Calculated properties

Task: estimate the GGA-PBEsol result for U2OsC2 (I4/mmm) (+3.6% biaxial strain in the (001) plane, other dimensions held).
Answer: lowest optical phonon at the zone centre (negative if imaginary) 86.38 cm⁻¹

Task: estimate the GGA-PBEsol result for Eu2STe (Pmc21).
Answer: lowest optical phonon at the zone centre (negative if imaginary) 42.35 cm⁻¹

Task: estimate the SevenNet-l3i5 (machine-learned potential) result for Cu3Co4 (R-3m).
Answer: lowest optical phonon at the zone centre (negative if imaginary) 51.59 cm⁻¹

Q: What does MACE-MPA-0 (machine-learned potential) give for PdBaO3 (P63mc)?
A: The lowest optical phonon at the zone centre (negative if imaginary) is 72.21 cm⁻¹.

Q: What does PET-MAD-S 1.6+D3(BJ) (machine-learned potential) give for crystalline borazine (BNH2) (at 1 GPa)?
A: The lowest optical phonon at the zone centre (negative if imaginary) is 58.99 cm⁻¹.

Q: What does r²SCAN give for Co2Ni2GeSi (P4mm) (remark: doubtful)?
A: The lowest optical phonon at the zone centre (negative if imaginary) is -364.8 cm⁻¹.

Task: estimate the PET-OMat-S (machine-learned potential) result for Pt5V3 (P4/mmm).
Answer: lowest optical phonon at the zone centre (negative if imaginary) 41.67 cm⁻¹

Task: estimate the CHGNet 0.3.0+D3(BJ) (machine-learned potential) result for InBiNb2O8 (I-4).
Answer: lowest optical phonon at the zone centre (negative if imaginary) 80.24 cm⁻¹

Task: estimate the PET-OMAD-S+D3(BJ) (machine-learned potential) result for monoclinic tetrabromomethane (at 2 GPa).
Answer: lowest optical phonon at the zone centre (negative if imaginary) 14.89 cm⁻¹

Task: estimate the GGA-PBEsol result for PbCoIrMn (F-43m).
Answer: lowest optical phonon at the zone centre (negative if imaginary) 146.0 cm⁻¹

Task: estimate the HSE result for HfKTe2 (R3m).
Answer: lowest optical phonon at the zone centre (negative if imaginary) 88.76 cm⁻¹

Q: What does PET-OMat-S (machine-learned potential) give for Pt6Pd (C2/m)?
A: The lowest optical phonon at the zone centre (negative if imaginary) is 57.55 cm⁻¹.

Task: estimate the MACE-MPA-0 (machine-learned potential) result for Al2Cu3CoHf2 (P3m1).
Answer: lowest optical phonon at the zone centre (negative if imaginary) 84.68 cm⁻¹

Q: What does rVV10 give for C2H6N4Se2 (P21/c) (at 4.5 GPa)?
A: The lowest optical phonon at the zone centre (negative if imaginary) is 66.36 cm⁻¹.

Q: What does PET-OMat-S (machine-learned potential) give for Al2PtCo2Ti (Amm2)?
A: The lowest optical phonon at the zone centre (negative if imaginary) is 105.2 cm⁻¹.

Task: estimate the MACE-MPA-0 (machine-learned potential) result for AgPSe (Pnma).
Answer: lowest optical phonon at the zone centre (negative if imaginary) 22.64 cm⁻¹

Task: estimate the PET-OMat-S (machine-learned potential) result for WNb3ZrN5 (Imm2).
Answer: lowest optical phonon at the zone centre (negative if imaginary) -154.7 cm⁻¹

Task: estimate the HISS result for Pd2PtAl5 (I4/mmm).
Answer: lowest optical phonon at the zone centre (negative if imaginary) 63.81 cm⁻¹

Task: estimate the rVV10 result for carbon dioxide (CO2) (P42/mnm) (at 4 GPa).
Answer: lowest optical phonon at the zone centre (negative if imaginary) 146.7 cm⁻¹

Q: What does HSE give for CdRh3La2 (R-3m)?
A: The lowest optical phonon at the zone centre (negative if imaginary) is 30.67 cm⁻¹.

Task: estimate the GGA-PBEsol result for Fe2USi2 (I4/mmm) (+2.25% biaxial strain in the (001) plane, other dimensions held).
Answer: lowest optical phonon at the zone centre (negative if imaginary) 90.86 cm⁻¹

Task: estimate the rev-vdW-DF2 result for Li2TeBr6 (R-3).
Answer: lowest optical phonon at the zone centre (negative if imaginary) 64.21 cm⁻¹

Task: estimate the HSE result for GaAgAu4 (Cmmm).
Answer: lowest optical phonon at the zone centre (negative if imaginary) 51.81 cm⁻¹

Q: What does PET-OMat-S (machine-learned potential) give for Ge4P5N3 (R3)?
A: The lowest optical phonon at the zone centre (negative if imaginary) is 64.58 cm⁻¹.

Q: What does r²SCAN give for Zn3SeTe2 (I-4m2)?
A: The lowest optical phonon at the zone centre (negative if imaginary) is 54.92 cm⁻¹.

Q: What does HSE give for PdSr3Ca (I4mm)?
A: The lowest optical phonon at the zone centre (negative if imaginary) is 61.17 cm⁻¹.

Task: estimate the GGA-PBEsol result for Co2NbB4 (Immm).
Answer: lowest optical phonon at the zone centre (negative if imaginary) 198.4 cm⁻¹

Q: What does MACE-MPA-0 (machine-learned potential) give for CoCu4In7 (Cmm2)?
A: The lowest optical phonon at the zone centre (negative if imaginary) is 35.28 cm⁻¹.

Task: estimate the GGA-PBEsol result for AlPbRh4Sc2 (P4/mmm).
Answer: lowest optical phonon at the zone centre (negative if imaginary) 108.8 cm⁻¹

Task: estimate the r²SCAN result for Ti2N2S (Cmc21) (-2% uniaxial strain along [001]).
Answer: lowest optical phonon at the zone centre (negative if imaginary) 80.00 cm⁻¹, mean electronic relative permittivity 7.240 and long-wavelength refractive index (mean over directions) 2.691

Task: estimate the SevenNet-l3i5 (machine-learned potential) result for Cr2La2C3 (C2/m).
Answer: lowest optical phonon at the zone centre (negative if imaginary) 79.77 cm⁻¹

Q: What does GGA-PBEsol give for Ta4Ru5Ag (C2/m)?
A: The lowest optical phonon at the zone centre (negative if imaginary) is 76.43 cm⁻¹.